Computed values

rubidium cerium indium chloride (RbCeIn2Cl6) (R3, rhombohedral) by HSE06 → calculated min. direct gap 4.49 eV
C21H15BiO6 (R3, rhombohedral) by HSE06 → calculated min. direct gap 4.38 eV, calculated Eg^SOC 4.23 eV, calculated min. direct gap (incl. SOC) 4.25 eV
potassium copper indium fluoride (KCu2InF8) (I422, tetragonal) by HSE06 → calculated min. direct gap 5.49 eV
LaGeSe3 (P21/c, monoclinic) by r²SCAN+rVV10 → calculated min. direct gap 1.97 eV